DFT results

tetragonal SrTiO₃ (space group I4/mcm, #140), Ti vacancy complexed with the O vacancy, charge -1, spin 1/2, on the O site with 4 Sr and 2 Ti at a mean 2.49 Å, about C1 symmetry, nucleus: Sr with 12 O at 2.64 to 3.02 Å, 3.02 Å from the atom with the most spin by DFT-HSE06 (remark: this charge is never the stable one; some of the distortion may be the host's own; the isotropic part lacks core polarization) → principal HFCC A(⁸⁷Sr), smallest in magnitude 0.10 MHz, ⁸⁷Sr principal hyperfine coupling constant of intermediate magnitude 0.80 MHz, strontium-87 hyperfine tensor eigenvalue with the largest absolute value 0.81 MHz